crystal & case & method & remark & initial-state O 1s binding-energy shift (relative to its element's mean in the defect-free film) [eV] & initial-state O 1s binding-energy shift (relative to the same atom without the defect) [eV] \\
\hline
a-InGaZnO4 & O atom (bonded to 2 In, 1 Ga and 1 Zn; 3.91 Å from the defect) at an O vacancy holding one H (charge -1; as H on metal; the missing O was bonded to 1 In, 1 Ga and 1 Zn; nearest metals In at 1.8 Å, Zn at 1.9 Å, Ga at 2.1 Å, In at 2.7 Å and In at 3.5 Å) & DFT (r2SCAN) & not checked against measurements; a learned potential made the glass; it may ionize in a larger cell; metals trap two of the electrons, and in HSE06 such forms are almost never as stable as charge +1; without the cell's charged background, about 0.2 eV higher per unit of positive charge; with the core hole its sign may differ & 0.28 & -0.02 \\